Computed values

formula  case  functional  remark  quadrupole coupling C_Q of ⁷¹Ga [MHz]
InGaZnO<sub>4</sub> in a low-density amorphous state at 5.53 g/cm³  Ga atom (bonded to 5 O at 1.86 to 2.13 Å), defect-free, quenched sample 3  LAK on r2SCAN geometries  such values missed their lab check; a learned potential made the glass  16.0